Sn2In2Au3 [C2/m] by DFT (r2SCAN) -> electron occupation of the 5s subshell per tin atom 1.6, EF-referenced center of mass of the occupied Sn 5s partial DOS -7.05 eV, electron occupation of the 5p subshell per tin atom 2.5, EF-referenced center of mass of the occupied Sn 5p partial DOS -3.17 eV
SnHf2Na2Te6 [C2/m] by r2SCAN+rVV10 -> electron occupation of the 5p subshell per tellurium atom 4.6, band center ε_5p − E_VBM of occupied Te states -2.49 eV
RhBaSi3 [I4mm] by DFT (r2SCAN) -> electron occupation of the 5p subshell per barium atom 5.9, EF-referenced center of mass of the occupied Ba 5p partial DOS -12.77 eV, electron occupation of the 4d subshell per rhodium atom 8.5, EF-referenced center of mass of the occupied Rh 4d partial DOS -2.76 eV, electron occupation of the 3p subshell per silicon atom 2.9, EF-referenced center of mass of the occupied Si 3p partial DOS -3.27 eV
Ga2Sc5Ge2 [Cmce] by DFT (r2SCAN) -> electron occupation of the 3d subshell per scandium atom 1.8, EF-referenced center of mass of the occupied Sc 3d partial DOS -1.47 eV, electron occupation of the 4s subshell per gallium atom 1.2, EF-referenced center of mass of the occupied Ga 4s partial DOS -6.29 eV, electron occupation of the 4p subshell per gallium atom 2.7, EF-referenced center of mass of the occupied Ga 4p partial DOS -1.78 eV
BaCo2Sn2O7 [C2/m] by r2SCAN+U -> electron occupation of the 5p subshell per barium atom 5.9, band center ε_5p − E_VBM of occupied Ba states -11.28 eV, electron occupation of the 3d subshell per cobalt atom 7.2, band center ε_3d − E_VBM of occupied Co states -2.61 eV, electron occupation of the 5s subshell per tin atom 0.6, band center ε_5s − E_VBM of occupied Sn states -7.27 eV
PaKP2 [R-3m] by r2SCAN+rVV10 -> electron occupation of the 3p subshell per potassium atom 6.0, band center ε_3p − E_VBM of occupied K states -13.41 eV, electron occupation of the 6d subshell per protactinium atom 2.9, electron occupation of the 5f subshell per protactinium atom 1.6, band center ε_5f − E_VBM of occupied Pa states -0.54 eV, electron occupation of the 3p subshell per phosphorus atom 3.7
SnBi4Se7 [P-3m1] by r2SCAN+rVV10 -> electron occupation of the 4p subshell per selenium atom 4.5, band center ε_4p − E_VBM of occupied Se states -2.57 eV
In2NbTi2 [C2/m] by DFT (r2SCAN) -> electron occupation of the 5p subshell per indium atom 2.3, EF-referenced center of mass of the occupied In 5p partial DOS -2.80 eV